{"compound": "V3Ni2Si", "space_group": "Fd-3m", "system": "(211) surface, no spin", "method": "PBEsol", "surface energy γ [J m-2]": 2.57}
{"compound": "tetragonal Pd3Fe", "space_group": "No. 123", "system": "(101) surface", "method": "r²SCAN", "surface energy γ [J m-2]": 1.79}
{"compound": "tetragonal NiMg2F6", "space_group": "No. 136", "system": "(210) surface", "method": "r²SCAN", "remark": "may be polar", "surface energy γ [J m-2]": 0.91}
{"compound": "tetragonal Mo2W2Ta", "space_group": "No. 129", "system": "(110) surface", "method": "r²SCAN", "surface energy γ [J m-2]": 3.26}
{"compound": "Bi2NiO4", "space_group": "P4/ncc", "system": "(112) surface, no spin", "method": "r²SCAN", "surface energy γ [J m-2]": 0.66}
{"compound": "cubic PdBa2GeO6", "space_group": "No. 225", "system": "(110) surface", "method": "r2SCAN+rVV10", "surface energy γ [J m-2]": 1.21}
{"compound": "tetragonal Pd13Na3Si2", "space_group": "No. 123", "system": "(115) surface", "method": "r²SCAN", "surface energy γ [J m-2]": 1.17}
{"compound": "tetragonal La7Ba2As3Se6", "space_group": "No. 139", "system": "(001) surface", "method": "r²SCAN", "surface energy γ [J m-2]": 0.30}